Simulation summary

Calculations on N₂H₄(ads) → 2 NH₂(ads) on Mo(321) with 7.2 preadsorbed Cl atoms per nm² (A = 1.11 nm²) with rev-vdW-DF2 yield a N–N distance at the transition state (breaking bond) of 1.90 Å, a ν_imag of the transition state (magnitude, slab frozen) of 517 1/cm, a total net Bader charge of the adsorbed species in the TS geometry of -0.22 e and a ZPE difference between transition state and initial state of -0.12 eV.